First-principles data

According to hybrid DFT (HSE06), Cr substituting for In in bixbyite indium oxide (Ia$\bar{3}$) (charge +1, spin 1, on the In site with 6 O at a mean 2.19 Å, about C2 symmetry, nucleus: In with 6 O at 2.12 to 2.32 Å, 3.82 Å from the atom with the most spin, mean of 2 alike) has a ¹¹⁵In nuclear quadrupole coupling constant of 210 MHz, an asymmetry of the EFG tensor of 0.53, a net unpaired spin inside the atomic Voronoi polyhedron of 0.002 electrons, a s contribution to the site's PAW-sphere spin magnetisation of 0.001 electrons and a p-orbital spin population in the atom's PAW sphere of 0.001 electrons.
According to r²SCAN on HSE06 geometries, the Si–vacancy complex (Si$_{\mathrm{Ga}}$–V$_{\mathrm{In}}$) in IGZO (P2/m) (Ga and Zn ordered in rows, charge -1, spin 1/2, on the In site with 6 O at a mean 2.19 Å, about C1 symmetry, nucleus: In with 6 O at 2.09 to 2.25 Å, 2.24 Å from the atom with the most spin) has a ¹¹⁵In nuclear quadrupole coupling constant of 148 MHz and a net unpaired spin inside the atomic Voronoi polyhedron of -0.006 electrons.